First-principles data

Ba3CaMg5Bi6 (31-2) in Cm, no. 8 by r2SCAN -> surface energy 0.5 J/m²
Zr3CuO in Cmcm, (130) surface by r2SCAN -> surface energy 1.7 J/m²
silicon sesquioxide (10-10) in P-62c, no. 190 by r2SCAN -> surface energy 1.4 J/m²
Nd3MoCr2B12 (111) in C2/m, no. 12 by r2SCAN -> surface energy 2.4 J/m²
TiSi39C40 (100) in Pm, no. 6 by r2SCAN (remark: may be polar) -> surface energy 3.3 J/m²
SrNiH3 in P63/mmc, (0001) surface, no spin by r2SCAN -> surface energy 0.8 J/m²
Nb4NiGe (111) in I422, no. 97, spin-restricted by r2SCAN -> surface energy 2.5 J/m²
CsTaI6 (111) in C2/c, no. 15 by r²SCAN+rVV10 -> surface energy 0.1 J/m²